First-principles data

r2SCAN run on silicon, Ge–Cl complex (Ge_Si–Clᵢ), in the q = +1 charge state (remark: such values missed their lab check; one k-point can split like atoms by about 0.3 eV; the frozen core may make Si's shifts 10 to 20% too large) finished: initial-state Si 2p binding-energy shift from the perfect crystal (one atom 4.7 Å from the defect's centre, the higher in value of 2 sorts there) = 0.35 eV, initial-state Si 2p binding-energy shift from the perfect crystal (one atom 5.2 Å from the defect's centre) = 0.38 eV
r2SCAN run on 4H-silicon carbide (P6₃mc), P–C complex (P_C–Cᵢ), 4H phase, q = +1, C lattice site with 4 C–Si distances of 1.89 Å (remark: such values missed their lab check; the frozen core may make Si's shifts 10 to 20% too large) finished: initial-state Si 2p binding-energy shift from the perfect crystal (one atom 1.9 Å from the defect's centre) = 0.61 eV, initial-state Si 2p binding-energy shift from the perfect crystal (one atom 2.2 Å from the defect's centre, the lower in value of 2 sorts there) = 0.25 eV, initial-state Si 2p binding-energy shift from the perfect crystal (one atom 2.2 Å from the defect's centre, the higher in value of 2 sorts there) = 0.37 eV, initial-state Si 2p binding-energy shift from the perfect crystal (one atom 2.5 Å from the defect's centre) = 0.25 eV, initial-state Si 2p binding-energy shift from the perfect crystal (one atom 3.1 Å from the defect's centre) = 0.78 eV, initial-state Si 2p binding-energy shift from the perfect crystal (one atom 3.2 Å from the defect's centre) = 0.43 eV